Within DFT-r2SCAN, a Si vacancy near the SiO2/relaxed Si0.5Ge0.5(001) interface (1.8 Å into the Si0.5Ge0.5 from interface 2, at a site bonded to 1 Ge + 1 O + 2 Si) (remark: one site in one model; one charge is only metastable; the defect moves or rebonds away from this site; includes a wider rearrangement of the stack; the same calculation in HSE06 missed its lab check) is found to have a defect transition level (+2/+1) above EV of Si0.5Ge0.5 of -0.48 eV.